DFT results

## Ag2CuAlS4 (I-4)
r2SCAN results
volume magnetization μ_0M: 0.034 T
spin polarization P at the Fermi energy: 16 %

## Y2PdZn3Al4 (P-4m2)
r2SCAN results
ε′(633 nm): -0.11
imaginary part of the dielectric function at 633 nm: 19